| crystal | space group | case | theory | surface energy γ [J m⁻²] |
|---|---|---|---|---|
| Al₂LaO₆Y | Pmn2₁ | (111) surface plane | r2SCAN | 1.67 |
| BaCaIN | R3m | (101̄1) surface plane | r2SCAN | 0.32 |